[r2SCAN+D3(BJ)] Hf2SnS2Se4 [P3m1, trigonal], at 2 GPa: electron band mass = 0.44 m₀
[DFT-HSE06] Rb2PbSn2Se4 [C2/m, monoclinic] (remark: doubtful): electron band mass = 0.31 m₀
[DFT-r2SCAN] MgIn4Sb4S [R3m, rhombohedral] (remark: doubtful: the gap is so narrow that the bands may be inverted): electron band mass = 0.03 m₀
[rVV10] C5H5ClIN [P21/m, monoclinic], -0.75% uniaxial strain along [001] (remark: doubtful): electron band mass = 2.19 m₀
[r2SCAN+D3(BJ)] Cd3Hg5O8 [P1], at 4 GPa: electron band mass = 1.60 m₀
[DFT-HSE06] Rb2MgBr2Cl2 [I4/mmm, tetragonal], on the lattice of Cs2MgBr2Cl2: electron band mass = 0.38 m₀
[r2SCAN+rVV10] NiTa2Cl12 [P-1, triclinic], -3.6% uniaxial strain along [100] (remark: doubtful): electron band mass = 3.79 m₀
[EV93] NaBi2S3F [P21/m, monoclinic]: electron band mass = 0.37 m₀